Simulation summary

compound & symmetry & system & method & remark & result \\
\hline
(001)-oriented cubic SrIrSi surface & P2$_{1}$3, cubic & 12.9 Å slab & PBEsol & - & DOS within ~0.2 eV of E$_{F}$ 0.508 states/eV per atom \\
monoclinic IrPt$_{2}$S$_{6}$ & C2/m, monoclinic & - & LDA & - & DOS within ~0.2 eV of E$_{F}$ 0.441 states/eV per atom \\
Ta$_{3}$Mo & - & slab cut parallel to the (100) plane, ~9 Å thick ({110} of the parent cubic lattice), outermost Mo replaced by V & r2SCAN & - & DOS within ~0.2 eV of E$_{F}$ 1.207 states/eV per atom \\
(10$\bar{1}$0)-oriented hexagonal ZrV$_{2}$ surface & P6$_{3}$/mmc, hexagonal & 13.4 Å slab & r2SCAN & - & DOS within ~0.2 eV of E$_{F}$ 1.519 states/eV per atom \\
tetragonal WPd$_{8}$ & I4/mmm, tetragonal & - & PBEsol & - & DOS within ~0.2 eV of E$_{F}$ 0.792 states/eV per atom \\
(110)-oriented tetragonal TiNbRu$_{2}$ surface & P4/mmm, tetragonal & 8.6 Å slab & HSE06 & doubtful & DOS within ~0.2 eV of E$_{F}$ 0.510 states/eV per atom \\
Pd3Au2In2Sn & R3m & (11-20) surface, 4.4 Å film & r2SCAN & doubtful & DOS within ~0.2 eV of E$_{F}$ 0.551 states/eV per atom \\
(010)-oriented orthorhombic Zr$_{6}$IrCu$_{5}$ surface & Cmmm, orthorhombic & 20.4 Å slab & HSE06 & - & DOS within ~0.2 eV of E$_{F}$ 0.764 states/eV per atom \\
TiNbCAs & P-6m2 & (11-20) surface, 8.1 Å film & optB88-vdW & - & DOS within ~0.2 eV of E$_{F}$ 0.487 states/eV per atom \\
hexagonal TiMnGaC & P6$_{3}$mc, hexagonal & - & HSE06 & - & DOS within ~0.2 eV of E$_{F}$ 0.413 states/eV per atom; spin polarization near E$_{F}$ 43.98 %; maximum atom-resolved spin moment 2.666 Bohr magnetons \\
Sc2Co2Si & Immm & (100) surface, 7.5 Å film & HISS & - & DOS within ~0.2 eV of E$_{F}$ 0.477 states/eV per atom \\
(001)-oriented orthorhombic ScAu$_{2}$Si surface & Cmcm, orthorhombic & 3.5 Å slab & PBEsol & - & DOS within ~0.2 eV of E$_{F}$ 0.929 states/eV per atom \\
(001)-oriented tetragonal BaPt$_{4}$Si$_{4}$ surface & I4/m, tetragonal & 6.9 Å slab & HSE06 & - & DOS within ~0.2 eV of E$_{F}$ 0.394 states/eV per atom \\
(110)-oriented tetragonal HfTi$_{2}$V$_{2}$N$_{5}$ surface & I4/mmm, tetragonal & 6.3 Å slab & r2SCAN & - & DOS within ~0.2 eV of E$_{F}$ 0.649 states/eV per atom \\
(11$\bar{2}$0)-oriented rhombohedral Ti$_{2}$NbMoC$_{4}$ surface & R$\bar{3}$m, rhombohedral & 7.7 Å slab & HISS & - & DOS within ~0.2 eV of E$_{F}$ 0.279 states/eV per atom \\
(100)-oriented monoclinic Mg$_{3}$Rh$_{2}$Zn$_{4}$ surface & C2/m, monoclinic & 8.3 Å slab & HSE12s & - & DOS within ~0.2 eV of E$_{F}$ 0.280 states/eV per atom \\
(10$\bar{1}$0)-oriented trigonal In$_{2}$GaAs$_{2}$Sb surface & P$\bar{3}$m1, trigonal & 10.2 Å slab & vdW-DF2 & doubtful & DOS within ~0.2 eV of E$_{F}$ 0.345 states/eV per atom \\
(001)-oriented orthorhombic Ir$_{6}$CoGa$_{5}$ surface & Immm, orthorhombic & 12.7 Å slab & HSE06 & - & DOS within ~0.2 eV of E$_{F}$ 0.253 states/eV per atom; spin polarization near E$_{F}$ 2.96 %; maximum atom-resolved spin moment 2.255 Bohr magnetons \\
hexagonal CePdSb & P6$_{3}$/mmc, hexagonal & - & PBEsol & - & DOS within ~0.2 eV of E$_{F}$ 2.888 states/eV per atom; spin polarization near E$_{F}$ 91.16 %; Voigt–Reuss–Hill shear modulus 32.76 GPa; VRH Young's modulus 87.11 GPa; single-crystal elastic constant C11 163.9 GPa; single-crystal elastic constant C12 104.8 GPa \\
(100)-oriented tetragonal NiFe surface & P4/nmm, tetragonal & 7.3 Å slab & vdW-DF-cx & - & DOS within ~0.2 eV of E$_{F}$ 1.126 states/eV per atom; spin polarization near E$_{F}$ -62.35 %; maximum atom-resolved spin moment 2.941 Bohr magnetons \\
(100)-oriented tetragonal Ti$_{2}$Ag surface & I4/mmm, tetragonal & 5.8 Å slab & LDA & - & DOS within ~0.2 eV of E$_{F}$ 1.650 states/eV per atom \\
(10$\bar{1}$0)-oriented trigonal Co$_{3}$AuSn$_{2}$ surface & P$\bar{3}$m1, trigonal & 7.5 Å slab & HSE06 & - & DOS within ~0.2 eV of E$_{F}$ 0.190 states/eV per atom; spin polarization near E$_{F}$ 36.57 %; maximum atom-resolved spin moment 2.308 Bohr magnetons \\
hexagonal Hf$_{6}$PtP$_{2}$ & P$\bar{6}$2m, hexagonal & - & HSE06 & - & DOS within ~0.2 eV of E$_{F}$ 0.410 states/eV per atom \\
LaPt3Al2 & Cmcm & (110) surface, 6.3 Å film & SCAN+rVV10 & - & DOS within ~0.2 eV of E$_{F}$ 0.572 states/eV per atom \\